With harmonic transition-state theory on optB88-vdW//rev-vdW-DF2, we obtain for the reaction cyclo[C(CH)CCCHCH(O)]* → cyclo[C(CH)CCCCH(O)]* + H* on Ir(100) (remark: the same calculation in rev-vdW-DF2 missed its lab check on barriers) a log10(k<sub>f</sub>/s⁻¹) at 200 °C of 3.3, a log10(k<sub>f</sub>/s⁻¹) at 300 °C of 5.0, a log10(k<sub>f</sub>/s⁻¹) at 400 °C of 6.2 and a base-10 logarithm of the per-site reverse rate constant in s⁻¹ at 300 °C and unit coverages of 8.1.

Calculations on the splitting of surface-bound AlI<sub>3</sub> into surface-bound AlI<sub>2</sub> and I on the Al/Rh-terminated (110) face of RhAl already carrying 3.0 CH<sub>2</sub>CHCH<sub>2</sub> adsorbates per square nanometer (1.01 nm² of surface per periodic cell) with harmonic transition-state theory on rev-vdW-DF2 (remark: this method missed its lab check on clean surfaces' barriers; no saddle, and the path may rise further; may be too fast, as any rise to the separated fragments isn't counted) yield a log10(k<sub>f</sub>/s⁻¹) at 200 °C of 3.6, a log10(k<sub>f</sub>/s⁻¹) at 300 °C of 5.1, a log10(k<sub>f</sub>/s⁻¹) at 400 °C of 6.2 and a log10(reaction probability per collision from the gas) at 300 °C, site blocking by the layer ignored of 0.0.

Calculations on the reaction TiCpCl3* → TiCpCl2* + Cl* on Si-terminated C54-TiSi2(111) precovered with 13.9 H per nm² (1.36 nm² of surface per periodic cell) with harmonic transition-state theory on RPBE//rev-vdW-DF2 (remark: the surface itself rearranges; may include a further rebuilding of the surface; may be too fast, as any rise to the separated fragments isn't counted; the reactant is unbound in this method, so this means little) yield a log10(k<sub>f</sub>/s⁻¹) at 200 °C of -2.4, a log10(k<sub>f</sub>/s⁻¹) at 300 °C of 0.0 and a log10(k<sub>f</sub>/s⁻¹) at 400 °C of 1.8.

With harmonic transition-state theory on optB88-vdW//rev-vdW-DF2, we obtain for the reaction chd* → cyclo[CH2CHCHCHCHCH]* + H* on Mo(110) precovered with 2.3 (Cp) per nm² (1.75 nm² cell, chd: 1,3-cyclohexadiene) (remark: the same calculation in rev-vdW-DF2 missed its lab check on clean surfaces' barriers; may be too fast, as any rise to the separated fragments isn't counted) a log10(k<sub>f</sub>/s⁻¹) at 200 °C of 12.2, a log10(k<sub>f</sub>/s⁻¹) at 300 °C of 12.4 and a log10(k<sub>f</sub>/s⁻¹) at 400 °C of 12.6.

With harmonic transition-state theory on RPBE//rev-vdW-DF2, we obtain for CHCHCHCHCC* dissociation to CCHCHCHCC* + H* at the (100) surface of rhodium a log10(k<sub>f</sub>/s⁻¹) at 200 °C of 7.3, a log10(k<sub>f</sub>/s⁻¹) at 300 °C of 8.4, a log10(k<sub>f</sub>/s⁻¹) at 400 °C of 9.2 and a base-10 logarithm of the per-site reverse rate constant in s⁻¹ at 300 °C and unit coverages of 4.1.

With harmonic transition-state theory on optB88-vdW//rev-vdW-DF2, we obtain for the reaction AlH(CH3)2Cl* → AlH(CH3)Cl* + CH3* on Al/Cu-terminated η2-CuAl(001) (axes b < c < a) (remark: the same calculation in rev-vdW-DF2 missed its lab check on barriers) a log10(k<sub>f</sub>/s⁻¹) at 200 °C of 8.4, a log10(k<sub>f</sub>/s⁻¹) at 300 °C of 8.9, a log10(k<sub>f</sub>/s⁻¹) at 400 °C of 9.3 and a base-10 logarithm of the per-site reverse rate constant in s⁻¹ at 300 °C and unit coverages of 6.3.

With harmonic transition-state theory on RPBE//rev-vdW-DF2, we obtain for the reaction (CH3)2NNH2* → N(CH3)2* + NH2* on Ru(0001) precovered with 1.9 (MeCp) per nm² (1.59 nm² of surface per periodic cell) (remark: may be too fast, as any rise to the separated fragments isn't counted; the reactant is unbound in this method, so this means little) a log10(k<sub>f</sub>/s⁻¹) at 200 °C of 10.2, a log10(k<sub>f</sub>/s⁻¹) at 300 °C of 10.8 and a log10(k<sub>f</sub>/s⁻¹) at 400 °C of 11.2.

Calculations on the reaction AlFI3* → AlFI2* + I* on Al-terminated D023-ZrAl3(110) with harmonic transition-state theory on RPBE//rev-vdW-DF2 yield a log10(k<sub>f</sub>/s⁻¹) at 200 °C of 7.2, a log10(k<sub>f</sub>/s⁻¹) at 300 °C of 8.1, a log10(k<sub>f</sub>/s⁻¹) at 400 °C of 8.8 and a base-10 logarithm of the per-site reverse rate constant in s⁻¹ at 300 °C and unit coverages of -1.1.

Calculations on AlHI(ads) → AlH(ads) + I(ads) on Al-terminated NiAl(100) with harmonic transition-state theory on optB88-vdW//rev-vdW-DF2 (remark: the same calculation in rev-vdW-DF2 missed its lab check on barriers) yield a log10(k<sub>f</sub>/s⁻¹) at 200 °C of 10.7, a log10(k<sub>f</sub>/s⁻¹) at 300 °C of 10.9, a log10(k<sub>f</sub>/s⁻¹) at 400 °C of 11.1 and a base-10 logarithm of the per-site reverse rate constant in s⁻¹ at 300 °C and unit coverages of 6.0.

Calculations on the reaction Ru(Cp)* → Ru* + (Cp)* on Al-terminated RuAl(100) precovered with 7.4 Al per nm² (1.07 nm² of surface per periodic cell) with harmonic transition-state theory on RPBE//rev-vdW-DF2 (remark: DFT didn't follow the whole path) yield a log10(k<sub>f</sub>/s⁻¹) at 200 °C of -9.0, a log10(k<sub>f</sub>/s⁻¹) at 300 °C of -5.1, a log10(k<sub>f</sub>/s⁻¹) at 400 °C of -2.4 and a base-10 logarithm of the per-site reverse rate constant in s⁻¹ at 300 °C and unit coverages of 12.9.

Calculations on Al(CH<sub>3</sub>)<sub>2</sub>_ads + NiCl<sub>2</sub>_ads → Al(CH<sub>3</sub>)<sub>2</sub>Cl_ads + NiCl_ads over Ni(111) with harmonic transition-state theory on rev-vdW-DF2 (remark: this method missed its lab check on barriers; only an estimate, as no saddle converged) yield a log10 of the forward reaction rate per site in s⁻¹ at unit coverages and 200 °C of 8.1, a log10 of the forward reaction rate per site in s⁻¹ at unit coverages and 300 °C of 8.9 and a log10 of the forward reaction rate per site in s⁻¹ at unit coverages and 400 °C of 9.4.

Calculations on CFO* dissociation to CF* + O* at the (111) surface of platinum with harmonic transition-state theory on r2SCAN+rVV10//rev-vdW-DF2 (remark: the same calculation in rev-vdW-DF2 missed its lab check on barriers) yield a log10(k<sub>f</sub>/s⁻¹) at 200 °C of -11.6, a log10(k<sub>f</sub>/s⁻¹) at 300 °C of -7.6, a log10(k<sub>f</sub>/s⁻¹) at 400 °C of -4.7 and a base-10 logarithm of the per-site reverse rate constant in s⁻¹ at 300 °C and unit coverages of -4.4.

Calculations on the reaction Ta((CH3)3CN)(N(CH3)2)2* → Ta((CH3)3CN)(N(CH3)2)* + N(CH3)2* on N-terminated ε-TaN(10-11) with harmonic transition-state theory on r2SCAN+rVV10//rev-vdW-DF2 (remark: the same calculation in rev-vdW-DF2 missed its lab check on barriers) yield a log10(k<sub>f</sub>/s⁻¹) at 200 °C of 2.0, a log10(k<sub>f</sub>/s⁻¹) at 300 °C of 4.0, a log10(k<sub>f</sub>/s⁻¹) at 400 °C of 5.4 and a base-10 logarithm of the per-site reverse rate constant in s⁻¹ at 300 °C and unit coverages of 3.5.

With harmonic transition-state theory on rev-vdW-DF2, we obtain for the reaction Hf(MeCp)2N* → Hf(MeCp)2* + N* on Hf/N-terminated HfN(100) (remark: this method missed its lab check on barriers; an adsorbate's ring lies on the surface, and has nearly left its metal; the barrier may be far too high, as the path may not begin at the reactant's lowest pose) a log10(k<sub>f</sub>/s⁻¹) at 200 °C of -17.2, a log10(k<sub>f</sub>/s⁻¹) at 300 °C of -12.0 and a log10(k<sub>f</sub>/s⁻¹) at 400 °C of -8.5.

With harmonic transition-state theory on r2SCAN+rVV10//rev-vdW-DF2, we obtain for Co(CO)<sub>4</sub>(ads) → Co(CO)<sub>3</sub>(ads) + CO(ads) on the Si-terminated (111) surface of CoSi<sub>2</sub> at a CH<sub>3</sub> precoverage of 5.4 nm⁻² (1.12 nm² of surface per periodic cell) (remark: the same calculation in rev-vdW-DF2 missed its lab check on clean surfaces' barriers; the surface itself rearranges; only an estimate, as no saddle converged; may be too fast, as any rise to the separated fragments isn't counted) a log10(k<sub>f</sub>/s⁻¹) at 200 °C of 9.5, a log10(k<sub>f</sub>/s⁻¹) at 300 °C of 10.2 and a log10(k<sub>f</sub>/s⁻¹) at 400 °C of 10.6.

Calculations on the reaction Sc(acac)3* + H* → Sc(acac)2* + Hacac* on Sc/Si-terminated ScSi(010) (axes c < a < b) (Hacac: acetylacetone (enol), acac: acetylacetonate) with harmonic transition-state theory on r2SCAN+rVV10//rev-vdW-DF2 (remark: the same calculation in rev-vdW-DF2 missed its lab check on barriers) yield a log10 of the forward reaction rate per site in s⁻¹ at unit coverages and 200 °C of -16.6, a log10 of the forward reaction rate per site in s⁻¹ at unit coverages and 300 °C of -11.3, a log10 of the forward reaction rate per site in s⁻¹ at unit coverages and 400 °C of -7.6 and a base-10 logarithm of the per-site reverse rate constant in s⁻¹ at 300 °C and unit coverages of -10.2.